Simulation summary

r2SCAN+rVV10 gives a shorted capacitor of wurtzite Al0.67Sc0.33N (0001) between W(110) electrodes (8 cation planes thick, ordered alloy with zigzag chains of the rarer cation, bcc W strained to fit the film, abrupt single-domain model, polarized from bottom to top, with one N moved from the film's outermost layer into the electrode at the top interface, one per 83 Å², neutral cell) (remark: not checked against measurements) an energy to remove that N from the film and insert it into the electrode of 2.53 eV, a defect-to-bottom-electrode electron transfer (Bader, electrode atoms only) of 0.02, an electrons transferred from defect to top-electrode atoms (Bader) of -1.17, an AIM charge of the moved N of -1.45 e and a penetration depth of the moved N into the electrode, measured from its first metal plane of 0.92 Å.